Crystal & Space group & System & Method & Lowest ω$_{opt}$(Γ) (< 0 if imaginary) [cm-1] \\
\hline
CuPtSrZn & #160 & - & PET-OMat-S (machine-learned potential) & 66.22 \\
C$_{6}$HfNb$_{3}$Si$_{2}$ & #156 & - & PET-MAD-S 1.6 (machine-learned potential) & 65.18 \\
HgTe$_{6}$Zn$_{5}$ & #1 & - & PET-OMAD-S (machine-learned potential) & 13.77 \\
As$_{3}$RbZn$_{4}$ & #123 & under biaxial strain of +1% in the (001) plane & MACE-MPA-0 (machine-learned potential) & 39.64 \\